- ZrO2 in Pca21, (100) surface, 7.9 Å film: HSE06@PBE electron affinity (EA) 3.03 eV [measured: ZrO2 (phase not stated): electron affinity 2.4 eV]